Simulation summary

With r²SCAN+rVV10, we obtain for a random alloy of CdSn0.65Ge0.35As2 (I-42d) an average volume per atom of 26.9 Å3/atom. With r²SCAN, we obtain for a random alloy of Cd0.633Mg0.367CN2 (R-3m) an average volume per atom of 12.3 Å3/atom.